Computed values

B impurity at the bcc W Σ5 (210)[001] symmetric tilt GB, substituting for W, 1.11 solute atoms per nm² by r²SCAN + Landauer transport (remark: this method missed its lab check on pure metals' clean boundaries; the solute changed the boundary's structure; the functionals differ widely on the added resistance; may not be converged) → additional specific resistance due to the solute -0.070 fΩ m², specific resistance (resistance × area) 1.35 fΩ m², electron reflection coefficient R (mean) 53.4 %, Landauer conductance per unit cross-sectional area 0.3971 ×10¹⁵ S/m²
Al on the Ti sublattice at the (101) twin in C54 TiSi2, 2.49 solute atoms per nm², with a the shortest axis and c the longest by PBEsol + Landauer transport (remark: the same calculation in r2SCAN missed its lab check on pure metals' clean boundaries; may not be converged) → additional specific resistance due to the solute 0.404 fΩ m², specific resistance (resistance × area) 1.37 fΩ m², electron reflection coefficient R (mean) 46.9 %, Landauer conductance per unit cross-sectional area 0.3415 ×10¹⁵ S/m²
Ru substituting for Al at the Σ3 (111)[1-10] symmetric tilt grain boundary in CsCl-type NiAl, 1.76 solute atoms per nm² by PBEsol + Landauer transport (remark: the same calculation in r2SCAN missed its lab check on pure metals' clean boundaries; may not be converged) → additional specific resistance due to the solute 0.32 fΩ m², specific resistance (resistance × area) 0.999 fΩ m², electron reflection coefficient R (mean) 52.0 %, Landauer conductance per unit cross-sectional area 0.5202 ×10¹⁵ S/m²
Cl-containing Σ7 (0001) CSL twist boundary in hcp Ru, substituting for Ru, 2.26 solute atoms per nm² by r²SCAN + Landauer transport (remark: this method missed its lab check on pure metals' clean boundaries; the solute changed the boundary's structure; may not be converged) → additional specific resistance due to the solute 0.031 fΩ m², specific resistance (resistance × area) 0.658 fΩ m², electron reflection coefficient R (mean) 52.6 %, Landauer conductance per unit cross-sectional area 0.7992 ×10¹⁵ S/m²
Ti occupying the Ru sublattice at the Σ9 (221)[1-10] symmetric tilt boundary of CsCl-structured RuAl, 1.25 solute atoms per nm² by LAK + Landauer transport (remark: the same calculation in r2SCAN missed its lab check on pure metals' clean boundaries; may not be converged) → additional specific resistance due to the solute 0.264 fΩ m², specific resistance (resistance × area) 1.16 fΩ m², electron reflection coefficient R (mean) 61.6 %, Landauer conductance per unit cross-sectional area 0.5286 ×10¹⁵ S/m²
Zn at the grain boundary of a Σ7 (321)[-111] symmetric tilt bicrystal of fcc Rh, substituting for Rh, 3.7 solute atoms per nm² by LAK + Landauer transport (remark: the same calculation in r2SCAN missed its lab check on pure metals' clean boundaries; may not be converged) → additional specific resistance due to the solute -0.018 fΩ m², specific resistance (resistance × area) 0.476 fΩ m², electron reflection coefficient R (mean) 52.6 %, Landauer conductance per unit cross-sectional area 1.103 ×10¹⁵ S/m²
Mg solute at the fcc Ir Σ3 (112)[1-10] STGB, substituting for Ir, 2.76 solute atoms per nm² by PBEsol + Landauer transport (remark: the same calculation in r2SCAN missed its lab check on pure metals' clean boundaries; may not be converged) → additional specific resistance due to the solute 0.207 fΩ m², specific resistance (resistance × area) 0.770 fΩ m², electron reflection coefficient R (mean) 60.8 %, Landauer conductance per unit cross-sectional area 0.7894 ×10¹⁵ S/m²
Sc solute at the bcc Mo Σ13 (510)[001] STGB, substituting for Mo, 1.32 solute atoms per nm² by LAK + Landauer transport (remark: the same calculation in r2SCAN missed its lab check on pure metals' clean boundaries; may not be converged) → additional specific resistance due to the solute 0.163 fΩ m², specific resistance (resistance × area) 0.788 fΩ m², electron reflection coefficient R (mean) 48.4 %, Landauer conductance per unit cross-sectional area 0.6147 ×10¹⁵ S/m²
Co at the Σ9 (221)[1-10] symmetric tilt grain boundary in fcc Cu, substituting for Cu, 1.3 solute atoms per nm² by r²SCAN + Landauer transport (remark: this method missed its lab check on pure metals' clean boundaries; the solute hardly binds there; the solute's site lies off the boundary plane; the functionals differ widely on the added resistance; what a magnetic solute adds depends strongly on the functional; may not be converged) → additional specific resistance due to the solute 0.028 fΩ m², specific resistance (resistance × area) 0.276 fΩ m², electron reflection coefficient R (mean) 23.9 %, Landauer conductance per unit cross-sectional area 0.8665 ×10¹⁵ S/m²
Mg substituting for Sc at the Σ11 (113)[1-10] symmetric tilt grain boundary in L12 Al3Sc, 0.9 solute atoms per nm² by PBEsol + Landauer transport (remark: the same calculation in r2SCAN missed its lab check on pure metals' clean boundaries; may not be converged) → additional specific resistance due to the solute -0.080 fΩ m², specific resistance (resistance × area) 1.64 fΩ m², electron reflection coefficient R (mean) 48.5 %, Landauer conductance per unit cross-sectional area 0.2961 ×10¹⁵ S/m²
silicon at a coherent Σ3 (111)[1-10] twin boundary in face-centered cubic aluminum, substituting for Al, 7.24 solute atoms per nm² by r²SCAN + Landauer transport (remark: this method missed its lab check on pure metals' clean boundaries; the solute hardly binds there; the solute's site lies off the boundary plane; may not be converged) → additional specific resistance due to the solute 0.112 fΩ m², specific resistance (resistance × area) 0.248 fΩ m², electron reflection coefficient R (mean) 25.7 %, Landauer conductance per unit cross-sectional area 1.038 ×10¹⁵ S/m²